Compound	Space group	Case	Method	Remark	Equilibrium activation energy of diffusion by W vacancies, from its most stable site (W-rich) [eV]	Equilibrium activation energy of diffusion by C vacancies, from its most stable site (W-rich) [eV]	Equilibrium activation energy of diffusion by W vacancies, from its most stable site (C-rich) [eV]	Equilibrium activation energy of diffusion by C vacancies, from its most stable site (C-rich) [eV]
WC	P-6m2, No. 187	Ni impurity, rich limits set by the pure elements or spontaneous vacancies, ignoring other compounds	optB86b-vdW on r2SCAN geometries	the same calculation in r2SCAN missed its lab check	9.45	5.80	8.96	7.27